With rev-vdW-DF2, we obtain for the reaction Ni(CO)2* → Ni(CO)* + CO* on Al-terminated NiAl(100) (remark: this method missed its lab check) a forward barrier E_a,fwd, referenced to the adsorbed reactant of 0.73 eV.

With PBEsol on HSE06 geometries, we obtain for Si_Zr-Si_Zr in monoclinic zirconium oxide (-1 charge state, S = 1/2, symmetry close to C1) (remark: this charge is never the stable one) a N↑ − N↓ summed over all O atoms of 0.32 electrons, a N↑ − N↓ summed over all Si atoms of 0.01 electrons and a N↑ − N↓ summed over all Zr atoms of 0.66 electrons.